DFT results

When orthorhombic TiGeSi (010) (Fdd2, orthorhombic) (6.5 Å film) is calculated with PET-OMAD-S (machine-learned potential), the γ$_{surf}$ is 1.9 J/m2.

We ran DFT-r2SCAN on orthorhombic manganese selenite (100) (Pnma, orthorhombic) (9.0 Å film) (remark: not the ground state) and found that its γ$_{surf}$ is 0.6 J/m2.

We ran SCAN on the (11-20) surface of CdHgSSe (P3m1) (8.4 Å film) (remark: doubtful: it includes the strain energy of another functional's geometry) and found that its γ$_{surf}$ is 0.3 J/m2.

When orthorhombic dicobalt phosphide (001) (13.1 Å film) is calculated with DFT-PBEsol, the γ$_{surf}$ is 2.3 J/m2.

We ran DFT-PBEsol on tetragonal zirconium titanate (100) (I$\bar{4}$m2, tetragonal) (7.8 Å film) (remark: doubtful: it includes the strain energy of another functional's geometry) and found that its γ$_{surf}$ is 0.7 J/m2.

We ran DFT (LDA) on rhombohedral InCu$_3$O$_2$ (0001) (R$\bar{3}$m, rhombohedral) (9.7 Å film) (remark: doubtful: it includes the strain energy of another functional's geometry) and found that its γ$_{surf}$ is 0.3 J/m2.

We ran PET-OMat-S (machine-learned potential) on wurtzite cadmium selenide (10$\bar{1}$0) (3.8 Å film) and found that its γ$_{surf}$ is 0.2 J/m2.

We ran DFT-PBE on orthorhombic NbV$_2$Si$_6$ (001) (C222, orthorhombic) (6.5 Å film) and found that its γ$_{surf}$ is 2.2 J/m2.

When B4 magnesium selenide (11$\bar{2}$0) (10.5 Å film) is calculated with optB88-vdW (remark: doubtful: it includes the strain energy of another functional's geometry), the γ$_{surf}$ is 0.6 J/m2.

We ran DFT-r2SCAN on the (001) surface of LiCu2F5 (Cmcm) (4.9 Å film) and found that its γ$_{surf}$ is 0.6 J/m2.

When tetragonal BaZnAsF (100) (P4/nmm, tetragonal) (8.4 Å film) is calculated with DFT-PBE (remark: doubtful: it includes the strain energy of another functional's geometry), the γ$_{surf}$ is 0.5 J/m2.

We ran optB88-vdW on orthorhombic tin monosulfide (010) (Pnma, orthorhombic) (8.0 Å film) and found that its γ$_{surf}$ is 0.5 J/m2.

When NaCl-type barium selenide (001) (16.4 Å film) is calculated with LDA (VWN) (remark: doubtful: it includes the strain energy of another functional's geometry), the γ$_{surf}$ is 0.4 J/m2.

When hexagonal HfTiSbP (11$\bar{2}$0) (P6$_3$mc, hexagonal) (3.7 Å film) is calculated with DFT-PBE, the γ$_{surf}$ is 1.1 J/m2.

We ran SCAN on B20 cobalt monosilicide (001) (13.2 Å film) (remark: doubtful: it includes the strain energy of another functional's geometry) and found that its γ$_{surf}$ is 2.2 J/m2.

We ran DFT-PBE on orthorhombic Co$_2$NiSi$_6$ (001) (Immm, orthorhombic) (11.2 Å film) (remark: doubtful: it includes the strain energy of another functional's geometry) and found that its γ$_{surf}$ is 1.6 J/m2.

When β-tin nitride (0001) (P6$_3$/m, hexagonal) (5.2 Å film) is calculated with DFT-PBE, the γ$_{surf}$ is 1.5 J/m2.

When the (11-20) surface of Ti2Co2NiSi4 (P3m1) (3.7 Å film) is calculated with DFT-PBEsol, the γ$_{surf}$ is 1.9 J/m2.

We ran DFT-PBE on orthorhombic HfTiGe$_2$Si$_2$ (110) (F222, orthorhombic) (4.4 Å film) and found that its γ$_{surf}$ is 1.4 J/m2.

When tetragonal TaNbC$_2$ (110) (P4/mmm, tetragonal) (8.9 Å film) is calculated with DFT-r2SCAN (remark: doubtful: it includes the strain energy of another functional's geometry), the γ$_{surf}$ is 1.5 J/m2.

We ran DFT-PBEsol on orthorhombic niobium(V) oxide (010) (Pmmn, orthorhombic) (19.3 Å film) (remark: doubtful: it includes the strain energy of another functional's geometry) and found that its γ$_{surf}$ is 0.8 J/m2.

When half-Heusler ScAuSn (110) (4.5 Å film) is calculated with DFT-PBEsol, the γ$_{surf}$ is 1.3 J/m2.

We ran MACE-MPA-0 (machine-learned potential) on the (110) surface of Hf2CN (P4/mmm) (9.2 Å film) and found that its γ$_{surf}$ is 1.8 J/m2.

When the (001) surface of CaMgSi (Pnma) (4.1 Å film) is calculated with PET-OMat-S (machine-learned potential), the γ$_{surf}$ is 0.7 J/m2.

When monoclinic ScYO$_3$ (100) (C2/m, monoclinic) (5.8 Å film) is calculated with DFT-PBEsol, the γ$_{surf}$ is 0.8 J/m2.

We ran PET-OMAD-S (machine-learned potential) on the (010) surface of HfTi3N4 (C2/m) (6.1 Å film) and found that its γ$_{surf}$ is 3.0 J/m2.

We ran PW91 on the (001) surface of rock-salt InN (Fm-3m) (13.9 Å film) and found that its γ$_{surf}$ is 0.8 J/m2.

When the (110) surface of Rb2ClI (P4/mmm) (5.8 Å film) is calculated with DFT-r2SCAN, the γ$_{surf}$ is 0.1 J/m2.

When tetragonal MgScSe$_2$I (100) (I$\bar{4}$m2, tetragonal) (8.5 Å film) is calculated with MACE-MPA-0 (machine-learned potential), the γ$_{surf}$ is 0.3 J/m2.

When the (100) surface of tetragonal SrHfO3 (I4/mcm) (5.7 Å film) is calculated with DFT-PBE (remark: doubtful: it includes the strain energy of another functional's geometry), the γ$_{surf}$ is 1.1 J/m2.

When the (0001) surface of alpha-Ti (P63/mmc) (20.4 Å film) is calculated with CHGNet 0.3.0 (machine-learned potential), the γ$_{surf}$ is 0.6 J/m2. When Ti (P63/mmc) is measured, the mean surface energy is 1.7 J/m².

When trigonal Al$_2$NP (11$\bar{2}$0) (P3m1, trigonal) (3.5 Å film) is calculated with DFT-PBEsol, the γ$_{surf}$ is 0.5 J/m2.